First-principles data

Compound; Functional; Remark; Minimum energy thermochemically required for the reaction at 0 K [eV]
gas-phase dissociative electron attachment e⁻ + GeH2Et2 → GeHEt2⁻ + H; B2GP-PLYP-D3(BJ)//ωB97X-D3(BJ); not checked against measurements; 2.27